Compound, Space group, Theory, Configurational energy relative to the ordered C2/m structure containing 46% unlike pairs [meV atom⁻¹]
Sc3InN4, C2/c, r2SCAN, -7.094